| compound | symmetry | method | result |
|---|---|---|---|
| GaIr2CaSi | P4/nmm | r2SCAN | Ca 3d PDOS at EF (states/eV/Ca atom) 0.18; Ir 5d PDOS at EF (states/eV/Ir atom) 0.27; Ga 4s PDOS at EF (states/eV/Ga atom) 0.055; Ga 4p PDOS at EF (states/eV/Ga atom) 0.30; Si 3p PDOS at EF (states/eV/Si atom) 0.16 |
| antiperovskite InY3C | - | r2SCAN | ΔEf -0.69 eV per atom |
| Ag2SrF8 | I-4 | r2SCAN | hull distance 0.0 meV/atom; cohesive energy 3.37 eV per atom; crystallographic density Dx 4.80 g/cm^3 |
| InPd4Mg5 | P4/mmm | r2SCAN | average Bader charge of Mg 1.56 e; average Bader charge of Pd -1.71 e; average Bader charge of In -1.00 e |